{"compound": "ZrOTe", "space_group": "P4/nmm", "system": "Sb substituting for Te, 1 in 8", "method": "LDA", "calculated electronic gap between occupied and empty levels [eV]": 0.000}